Calculated properties

cation-codoped polar orthorhombic Hf0.5Zr0.5O2 containing Si (6.25% of cation sites) and Ce (6.25% of cation sites), at zero stress, single quasirandom Hf14Zr14Si2Ce2O64 supercell without domain walls, tensor axes: 1 long axis, 3 along P (P = 0 in fluorite) by PBEsol (remark: not checked against measurements) → C44 72 GPa, C55 51 GPa, C66 92 GPa